At the DFT (r2SCAN) level, Li<sub>6</sub>Ni<sub>2</sub>CuN<sub>3</sub> in R-3 shows a largest atomic moment of 0.65 μB, a magnetisation of 0.00 T, a size of the spin polarisation at Fermi level of 0.00 % and a lead of parallel spins over the best other order of -12.1 meV per magnetic atom.
According to DFT (r2SCAN), Mn<sub>3</sub>PtAs<sub>2</sub> in I-42d has a largest atomic moment of 3.90 μB, a magnetisation of 0.57 T and a size of the spin polarisation at Fermi level of 85 %.
According to r2SCAN+U, CoMnO<sub>2</sub>(BO<sub>3</sub>) in P2<sub>1</sub>/c has a largest atomic moment of 2.51 μB, a magnetisation of 0.00 T and a lead of parallel spins over the best other order of -22 meV per magnetic atom.
At the r2SCAN+U level, MgMn<sub>2</sub>MoO<sub>6</sub> in R3 shows a largest atomic moment of 4.14 μB, a magnetisation of 0.00 T and a lead of parallel spins over the best other order of -15 meV per magnetic atom.
At the DFT (r2SCAN) level, Cr<sub>4</sub>Si<sub>3</sub> in I222 shows a largest atomic moment of 2.90 μB, a magnetisation of 0.12 T, a size of the spin polarisation at Fermi level of 35 % and a lead of parallel spins over the best other order of -119 meV per magnetic atom.
At the DFT (r2SCAN) level, Ti<sub>2</sub>Co<sub>3</sub>RhIn<sub>2</sub> in P-4m2 shows a largest atomic moment of 1.53 μB, a magnetisation of 0.00 T, a size of the spin polarisation at Fermi level of 0.00 % and a lead of parallel spins over the best other order of -59 meV per magnetic atom.
At the DFT (r2SCAN) level, Mg<sub>3</sub>Mn<sub>2</sub>N<sub>4</sub> in P2/m shows a largest atomic moment of 3.10 μB, a magnetisation of 0.00 T, a size of the spin polarisation at Fermi level of 0.00 % and a lead of parallel spins over the best other order of -204 meV per magnetic atom.
According to r2SCAN+U, Mn<sub>6</sub>CrO<sub>7</sub> in P4<sub>2</sub>/mmc has a largest atomic moment of 3.98 μB, a magnetisation of 0.00 T and a lead of parallel spins over the best other order of -200 meV per magnetic atom.